Calculated properties

5L-MoSe<sub>2</sub> (AbA BcB CaC AbA BcB) (stacking notation starts at the bottom, capitals mark anions) was studied in rev-vdW-DF2 with spin-orbit coupling (remark: not checked against measurements), where its valence band maximum relative to the vacuum above (at Γ) equals -5.288 eV, its share of the valence band maximum on layer 1 from the bottom equals 0.00 %, its share of the valence band maximum on layer 2 from the bottom equals 5 %, its share of the valence band maximum on layer 3 from the bottom equals 25 %, its share of the valence band maximum on layer 4 from the bottom equals 50 % and its share of the valence band maximum on layer 5 from the bottom equals 20 %.

the vapor-phase ligand redistribution MoF<sub>6</sub> + Al(N(CH<sub>3</sub>)<sub>2</sub>)3 → Mo(N(CH<sub>3</sub>)<sub>2</sub>)F<sub>5</sub> + Al(N(CH<sub>3</sub>)<sub>2</sub>)2F was studied in ωB97X-D3(BJ), where its Mo-F distance (reacting bond in the first reactant) equals 1.82 Å, its Mo-F Mayer bond order (reacting bond in the first reactant) equals 0.97, its Hirshfeld charge on the Mo in the first reactant equals 1.15 e, its Al-N distance (reacting bond in the second reactant) equals 1.78 Å, its Al-N Mayer bond order (reacting bond in the second reactant) equals 1.11 and its Hirshfeld charge on the Al in the second reactant equals 0.58 e.

Within DD-PBE0, the H<sub>2</sub> interstitial in amorphous In-Ga oxide with a cation ratio of In:Ga = 1:2 (relative to H<sub>2</sub> in the gas phase, Fermi level at the CBM, averaged over positions next to voids) (remark: a learned potential made the glass; not checked against measurements) is found to have a formation energy (charge 0, where H2 stays whole) of 0.33 eV.

A surface N atom (bonded to 3 Al, and to Ga of the adsorbate; 0.1 Å above the adsorbate-free surface's top heavy atom; one of 2 alike) beside reacted GaMe3 (split into CH3Ga (on Al and N) and 2 × CH3 (on Al)) on pristine AlN(10-10) (surface coverage 1.08 nm⁻²) was studied in r2SCAN+rVV10 (remark: other products may be lower), where its shortest bond length N-Al equals 1.87 Å, its longest bond length N-Al equals 1.94 Å and its bond length N-Ga (to the adsorbate) equals 1.96 Å.

Within PBEsol (partly with r2SCAN force constants) + T-matrix and Boltzmann transport, Hf-site La in m-HfO<sub>2</sub> (charge state -1, free-carrier scattering neglected, defect concentration 1 × 10²⁰ cm⁻³, directionally averaged) (remark: the same calculation in r2SCAN missed its lab check on dopants that give free carriers; the defect's scattering is probably a little low; the host's anharmonic force constants fit less well than usual) is found to have a reduction of the lattice thermal conductivity at 300 K of 15 % and an added thermal resistivity at 300 K of 14 m K/kW.

An O atom (bonded to 1 In, 1 Ga and 1 Zn; 3.05 Å from the defect) at an O vacancy (charge +2; the missing O was bonded to 2 Ga and 1 Zn; nearest metals Zn at 2.3 Å, Ga at 2.5 Å, Ga at 2.7 Å, In at 3.3 Å and Ga at 3.8 Å) in low-density a-InGaZnO<sub>4</sub> (ρ = 5.24 g/cm³) was studied in HSE06 on r2SCAN geometries (remark: such values missed their lab check; a learned potential made the glass; includes a lasting rearrangement of the glass), where its quadrupole coupling C_Q of ¹⁷O equals 5.53 MHz.

Within transition-state theory on ωB97M-V//r2SCAN+rVV10, the reaction Ge-H* + SiH3Me → Ge-SiH2Me* + H2 (SiH3Me = methylsilane) on Ge(100)-2×1:H, with a single H on every dimer atom (surface cell area 1.28 nm², p = 10 Pa) (remark: r2SCAN+rVV10 missed its lab check on sticking probabilities; other bonds change too) is found to have a Arrhenius activation energy of the reaction from the adsorbed state (250 °C) of 2.11 eV, a log10 of the rate constant of the reaction from the adsorbed state in s⁻¹ (250 °C) of -8.6, a log10 of the reverse rate constant in s⁻¹ (250 °C) of -11.1 and a log10 of the reaction probability per collision (250 °C) of -21.3.

Within optB88-vdW//rev-vdW-DF2, the decomposition of *CCHCH<sub>2</sub>CCCHCHC to *CCH<sub>2</sub>CHC and *CCHCHC on CN-modified Ru(0001) (CN coverage 2.0 nm⁻²) (1.02 nm² of surface per periodic cell) (remark: the same calculation in rev-vdW-DF2 missed its lab check on clean surfaces' barriers; close to its periodic image, so may depend on the cell's size) is found to have an activation barrier from the adsorbed reactant of 0.90 eV, a reverse activation barrier from the separately adsorbed products of 1.31 eV and an energy of the transition state less that on the clean surface, both relative to the gas of 0.11 eV.

wurtzite-type Al<sub>0.67</sub>Sc<sub>0.33</sub>N with gallium substituted on 8.33% of the cation sites ((0001) film with ε<sub>xx</sub> = ε<sub>yy</sub> = +3% in the film plane, one Al<sub>28</sub>Sc<sub>16</sub>Ga<sub>4</sub>N<sub>48</sub> SQS supercell, all dipoles reversed together via the layered hexagonal structure) was studied in r2SCAN+rVV10, where its volume per cation site (at the transition state) equals 21.52 Å³, its c/a ratio (at the transition state) equals 1.305 and its computed band gap (at the transition state) equals 1.9 eV.

Within RPBE ΔSCF on r2SCAN+rVV10 geometries, an N atom (bonded to 2 C and Si, and to W of the surface) of intact adsorbed SiMe3(NMe2) on bare W(110) (coverage 0.88 per nm²) (remark: not checked against measurements) is found to have a core-level N 1s binding-energy shift (relative to N bonded to 2 C and Si in gaseous SiMe3(NMe2), after adding the adsorbate-free surface's work function) of 0.61 eV.

monoclinic ZrO<sub>2</sub>, space group P21/c, with Ti substituted on 12.5% of the cation sublattice (fully relaxed Zr<sub>28</sub>Ti<sub>4</sub>O<sub>64</sub> supercell, one special quasi-random structure) was studied in HSE06 (remark: not checked against measurements), where its computed band gap (counting any defect levels) equals 4.7 eV.

Within rev-vdW-DF2, the CH<sub>3</sub>NHCH<sub>2</sub>* → CH<sub>3</sub>NHCH* + H* step on the Ni-terminated δ-Ni<sub>2</sub>Si(100) slab (axes b < a < c) (remark: this method missed its lab check) is found to have an activation barrier from the adsorbed reactant of 0.74 eV.

Within RPBE//rev-vdW-DF2, the O-transfer step from adsorbed O<sub>3</sub> to the Ir(211) surface, O<sub>3</sub>* → O<sub>2</sub>* + O* (remark: not checked against measurements; a stray imaginary mode, so a lower structure may lie near) is found to have a reaction energy (each species adsorbed separately) of -2.81 eV.

Within ωB97X-D3(BJ), gaseous Zr(SH)3 (name: tris(sulfanyl)zirconium) is found to have a Hirshfeld charge on the Zr atom of 0.46 e, a Hirshfeld charge on each sulfanyl ligand of -0.15 e, a Hirshfeld spin population on the Zr atom of 0.93, a lowest Hirshfeld spin population on one sulfanyl ligand of 0.01 and a highest Hirshfeld spin population on one sulfanyl ligand of 0.04.

gaseous Ir(CO)2(NO)⁻ (doublet, anion of: dicarbonyl(nitrosyl)iridium) was studied in ωB97X-D3(BJ), where its Ir-C distance (center to ligand) equals 1.866 Å, its Ir-N distance equals 1.818 Å, its C-Ir-C angle equals 94 degrees and its C-Ir-N angle equals 133 degrees.

Within ωB97M-V//r2SCAN+rVV10, the reaction Mo(CO)6 → Mo(CO)5* + CO at a full inhibitor layer of 1-octanethiol (bound by OctSH + OH* → C8H17S* + H2O; 4.5 per nm²), less one molecule per cell, on a-Al<sub>2</sub>O<sub>3</sub> (7.2 OH/nm²) (cell footprint 1.11 nm²) (remark: not checked against measurements; from a constrained structure, not a true saddle; one patch of a glass that a learned potential made; the slab has a lower form) is found to have a transition-state energy (relative to the separated reactants) of 3.99 eV and an activation barrier (from the adsorbed state) of 4.46 eV.

Within LDA, polar orthorhombic (Pca21) ZrO2 with Ce on 6.25% of the cation sites ((111) film at -1% biaxial strain, one quasi-random Zr30Ce2O64 cell, single domain, axis 1 the long one and 3 along the polarization as counted from fluorite) (remark: not checked against measurements) is found to have a piezoelectric constant d33,f of a clamped film (along its normal) of -3.00 pm/V.

the reactant complex of the gas-phase reaction Ru(tmm)(CO)2 + SiH(OSiH3)3 → RuH(Si(OSiH3)3)(tmm)(CO)2 (singlet; second reactant: a molecular model of a hydride; surface modeled: silica; tmm: trimethylenemethane) was studied in ωB97M-V//ωB97X-D3(BJ) (remark: not checked against measurements), where its enthalpy at 298 K relative to the separated reactants equals -126.0 kJ/mol.

A Zn atom (bonded to 4 O; 2.77 Å from the defect) at interstitial H (charge -1; as a hydroxyl; nearest metals Zn at 2.3 Å, Ga at 2.5 Å, Ga at 2.5 Å, Zn at 2.6 Å and Zn at 2.8 Å) in a-InGaZnO (In:Ga:Zn = 2:1:2) was studied in HSE06 on r2SCAN geometries (remark: such values missed their lab check; a learned potential made the glass; metals trap two of the electrons, and in HSE06 such forms are almost never as stable as charge +1), where its quadrupole coupling C_Q of ⁶⁷Zn equals 30.1 MHz.

Within RPBE//r2SCAN+rVV10, the removal of one surface atom as H2O(g) on hydroxylated rutile SnO2(110), with 4.7 terminal OH and 4.7 bridging OH per nm², after adsorbing 1.6 HCl per nm² (simulation cell with a 1.29 nm² cross-section parallel to the surface) (remark: not checked against measurements; an upper bound; sensitive to the slab's thickness) is found to have a removal energy (at the easiest site found, with any ligands taken from the surface) of 0.48 eV.

RhH(PF<sub>3</sub>)<sub>2</sub>* dissociation into RhH(PF<sub>3</sub>)* and PF<sub>3</sub>* on Rh(111) was studied in harmonic transition-state theory on optB88-vdW//rev-vdW-DF2 (remark: the same calculation in rev-vdW-DF2 missed its lab check on barriers; a ligand is bound by another atom than usual), where its log10 of the backward rate constant in s⁻¹ (300 °C, per site at unit coverages) equals 10.9.

Bis(ethylcyclopentadienyl)ruthenium adsorbed on a full inhibitor layer of benzotriazole (bound by benzotriazole + NH2* → C6H4N3* + NH3; 3.4 per nm²), less one molecule per cell, on amorphous Si3N4 with 4.3 NH2 and 4.3 NH per nm² (1.16 nm² cell, gas at 10 Pa) was studied in transition-state theory on optB88-vdW//r2SCAN+rVV10 (remark: not checked against measurements; one patch of a glass that a learned potential made; the slab has a lower form; with estimated vibrations), where its log10 of the equilibrium fractional coverage by the intact molecule, ignoring reactions (250 °C) equals -1.9.

SiCl on Ni/Si-terminated NiSi(111) with 13.0 preadsorbed Si atoms per nm² (1.16 nm² of surface per periodic cell) was studied in RPBE//rev-vdW-DF2 (remark: the same calculation in rev-vdW-DF2 missed its lab check on clean surfaces), where its formation energy (against SiH4(g), HCl(g) and H2(g)) equals -0.66 eV and its change in adsorption energy from the clean surface (positive if weaker) equals 0.75 eV.

Within rev-vdW-DF2//r2SCAN+rVV10, the etch step *MoO2 + *F → MoO2F(g) (the Mo is an adatom, and takes F from the terrace) on Mo(110) at a terrace loading of 3.6 F/nm² (simulation cell with a 1.12 nm² cross-section parallel to the surface) (remark: not checked against measurements; a higher saddle may lie on the way) is found to have an activation barrier of 1.02 eV and a reverse barrier (from the adsorbed products) of 0.26 eV.

Within ωB97X-D3(BJ), the activated complex in the gas-phase reaction between H<sub>2</sub>O and cyclic OSiH<sub>2</sub>OSiH<sub>2</sub>OSiH<sub>2</sub>OSiH<sub>2</sub> yielding HOSiH<sub>2</sub>OSiH<sub>2</sub>OSiH<sub>2</sub>OSiH<sub>2</sub>OH (singlet path; second reactant: a molecular model of a siloxane ring of four Si; surface modeled: silica) is found to have a Si-O distance (forming bond) of 1.86 Å and a Si-O Mayer bond order (forming bond) of 0.80.

Within transition-state theory on r2SCAN+rVV10, the reaction Ru(EtCp)2 → C14H17Ru* + H* (by C-H scission, on the surface's metal atoms; Ru(EtCp)2 = bis(ethylcyclopentadienyl)ruthenium) at a full inhibitor layer of 1,3-dimethylimidazol-2-ylidene (bound by IMe → C5H7N2* + ½ H2; 3.4 per nm²) on pristine TiN(100) (surface cell area 1.78 nm², p = 10 Pa) (remark: not checked against measurements; its electronic state is in doubt; with estimated vibrations) is found to have a Arrhenius activation energy of the reaction from the adsorbed state (250 °C) of 1.89 eV, a log10 of the prefactor of the reaction from the adsorbed state in s⁻¹ (250 °C) of 13.5 and a log10 of the rate constant of the reaction from the adsorbed state in s⁻¹ (250 °C) of -4.7.

The reaction H* + H* → H2(g) (recombinative desorption; both atoms leave one Ge atom) with both atoms from the first of two neighbouring top atoms that aren't dimerised (GeH-H and GeH-H) on H-covered Si(001)-2×1, with its top layer of Ge (cell cross-section 2.36 nm² parallel to the surface) was studied in transition-state theory on HSE06-D3(BJ)//r2SCAN+rVV10 (remark: r2SCAN+rVV10 missed its lab check on barriers), where its log10 of the rate constant of crossing the barrier in s⁻¹ (400 °C) equals 1.3, its log10 of the rate constant of crossing the barrier in s⁻¹ (600 °C) equals 4.1, its log10 of the rate constant of crossing the barrier in s⁻¹ (800 °C) equals 5.9 and its log10 of the rate constant of crossing the barrier in s⁻¹ (1000 °C) equals 7.2.

Within r2SCAN with HSE06 band edges, Ti at an interstitial site in GeSi<sub>3</sub> (P-4m2) (ordered alloy) (remark: a lower state may be missing; less sure for a partly filled d or f shell; a charge may not be stable; this method missed its lab check) is found to have a transition level above valence band (+2/+1) of 0.12 eV and a transition level below conduction band (+2/+1) of 0.80 eV.

An O atom (bonded to 1 In and 2 Ga; to 2 In and 1 Ga without the defect; 3.94 Å from the defect) at an O vacancy (charge +2; the missing O was bonded to 1 In, 1 Ga and 2 Zn; nearest metals Zn at 2.3 Å, Zn at 2.3 Å, Ga at 2.9 Å, Ga at 3.2 Å and In at 3.7 Å) in a-InGaZnO (In:Ga:Zn = 4:2:3) was studied in LAK on r2SCAN geometries (remark: such values missed their lab check; a learned potential made the glass; includes a lasting rearrangement of the glass), where its quadrupole coupling C_Q of ¹⁷O equals 4.00 MHz.

Within scalar-relativistic PBE0, an isolated neutral F–Cu atom pair (lowest state found, referenced to the free atoms) (remark: not checked against measurements) is found to have an interaction energy (1 Å apart) of 29.68 eV, an interaction energy (1.1 Å apart) of 15.18 eV, an interaction energy (1.2 Å apart) of 6.469 eV, an interaction energy (1.3 Å apart) of 1.378 eV, an interaction energy (1.4 Å apart) of -1.490 eV and an interaction energy (1.5 Å apart) of -3.018 eV.

the reactant complex of the gas-phase protolysis Co(tmeda)Cl2 + CH3OH → Co(tmeda)(CH3O)Cl + HCl (quartet; tmeda: tetramethylethylenediamine) was studied in ωB97M-V//ωB97X-D3(BJ) (remark: not checked against measurements), where its enthalpy at 298 K relative to the separated reactants equals -50.7 kJ/mol.

Within LAK + Boltzmann transport with a constant relaxation time, CsCu<sub>4</sub>Se<sub>3</sub> (P4/mmm) (r2SCAN-relaxed structure) (remark: the same calculation in r2SCAN missed its lab check on Hall coefficients for a constant mean free path; so anisotropic that a polycrystal's value can lie far from the mean) is found to have an ordinary weak-field Hall coefficient at 295 K (negative if electron-like) (field along a) of 6.88 ×10⁻¹⁰ m³/C, an ordinary weak-field Hall coefficient at 295 K (negative if electron-like) (field along c) of 5.49 ×10⁻¹⁰ m³/C and an ordinary weak-field Hall coefficient at 295 K (negative if electron-like) (averaged over directions) of 6.41 ×10⁻¹⁰ m³/C.